Simulation summary

formula	space group	system	functional	remark	result
triclinic ZnInGa3	P1	-	SCAN+rVV10	-	density of states N(E) averaged over approximately E_F ± 0.4 eV 0.332 states/eV per atom
Pt4S3Te5	P3m1	Br substituting for Te (site 2 of 5), 1 in 20	r2SCAN+rVV10	-	density of states N(E) averaged over approximately E_F ± 0.4 eV 0.331 states/eV per atom
monoclinic Ru4NiGe5	C2/m	-	HSE06	-	density of states N(E) averaged over approximately E_F ± 0.4 eV 0.399 states/eV per atom
In2AlGaNAs3	Aem2	-	vdW-DF	-	density of states N(E) averaged over approximately E_F ± 0.4 eV 0.057 states/eV per atom
NbTi2Sn2S10	C2/m	-	HSE06+D3(BJ)	-	density of states N(E) averaged over approximately E_F ± 0.4 eV 0.133 states/eV per atom
TiAl3-type TaPd3	-	point defect Mn_Pd (site 1 of 2), on 1 of 27 sublattice sites	HSE06	-	density of states N(E) averaged over approximately E_F ± 0.4 eV 0.295 states/eV per atom; spin polarization P close to the Fermi level -6.26 %; total spin magnetic moment of the cell 4.773 μB; highest spin magnetic moment among all atomic sites 4.413 μB
orthorhombic Y5Rh2Pd	Fmmm	neutral point defect V_Pd, periodic cell with 32 atoms	r2SCAN+rVV10	-	density of states N(E) averaged over approximately E_F ± 0.4 eV 0.823 states/eV per atom
orthorhombic Ge8SiC	Imm2	neutral point defect V_Ge (site 7 of 8), periodic cell with 50 atoms	GFN1-xTB (tight binding)	-	density of states N(E) averaged over approximately E_F ± 0.4 eV 0.179 states/eV per atom
trigonal MoRu5Co	P3m1	point defect Cu_Ru (site 4 of 10), x_Cu = 3.33%	N12	doubtful: the cells may be in different spin or electronic states, so their differences needn't come from the stated change	density of states N(E) averaged over approximately E_F ± 0.4 eV 1.048 states/eV per atom; spin polarization P close to the Fermi level -0.28 %; total spin magnetic moment of the cell 2.458 μB; highest spin magnetic moment among all atomic sites 0.974 μB
orthorhombic MoPtNi2	Pnma	neutral point defect V_Ni (site 1 of 2), periodic cell with 32 atoms	HSE06	-	density of states N(E) averaged over approximately E_F ± 0.4 eV 0.532 states/eV per atom
orthorhombic NbW3	Immm	-	BLYP	-	density of states N(E) averaged over approximately E_F ± 0.4 eV 0.432 states/eV per atom
Co3Ga2Al	P4/mmm	neutral O interstitial, 24-atom cell	r2SCAN	-	density of states N(E) averaged over approximately E_F ± 0.4 eV 0.530 states/eV per atom
Ta2AlC MAX phase	-	point defect Sb_Ta, on 1 of 16 sublattice sites	vdW-DF3-opt1	-	density of states N(E) averaged over approximately E_F ± 0.4 eV 0.359 states/eV per atom
tetragonal RuCoAl2	P4/mmm	-	r2SCAN	-	density of states N(E) averaged over approximately E_F ± 0.4 eV 0.589 states/eV per atom
Fe5Pd	P2/m	-	r2SCAN	-	density of states N(E) averaged over approximately E_F ± 0.4 eV 0.613 states/eV per atom; spin polarization P close to the Fermi level -59.98 %; arithmetic mean of the Voigt and Reuss shear moduli 56.47 GPa; modulus of elasticity (Hill average) 152.8 GPa; highest spin magnetic moment among all atomic sites 3.141 μB; polycrystalline Poisson's ratio ν (Hill average) 0.353
rhombohedral BaAu2In	R-3m	-	optB88-vdW	-	density of states N(E) averaged over approximately E_F ± 0.4 eV 0.534 states/eV per atom
cubic Sr2Ca6IrPd	Fm-3m	neutral point defect V_Sr, periodic cell with 30 atoms	HISS	-	density of states N(E) averaged over approximately E_F ± 0.4 eV 0.596 states/eV per atom
Pd4Cu3In2	C2/m	neutral Cu-on-In antisite, 36-atom cell	BEEF-vdW	-	density of states N(E) averaged over approximately E_F ± 0.4 eV 0.379 states/eV per atom
tetragonal Pt6AgIn	P4/mmm	neutral point defect V_In, periodic cell with 32 atoms	LDA	-	density of states N(E) averaged over approximately E_F ± 0.4 eV 0.874 states/eV per atom
ZnSnBi2	I-42d	Sc substituting for Sn, 1 in 8	HSEsol	-	density of states N(E) averaged over approximately E_F ± 0.4 eV 0.187 states/eV per atom
monoclinic platinum ditelluride	C2/m	-	vdW-DF2	-	density of states N(E) averaged over approximately E_F ± 0.4 eV 0.374 states/eV per atom
rhombohedral Mg4Pd3	R-3	neutral point defect H_i, periodic cell with 28 atoms	v2-sregTM	-	density of states N(E) averaged over approximately E_F ± 0.4 eV 0.366 states/eV per atom
rhombohedral La6NbO12	R-3	-	r2SCAN+D3(BJ)-ATM	-	density of states N(E) averaged over approximately E_F ± 0.4 eV 0.852 states/eV per atom
tetragonal Hf2Ge	I4/mcm	-	r2SCAN	-	density of states N(E) averaged over approximately E_F ± 0.4 eV 0.371 states/eV per atom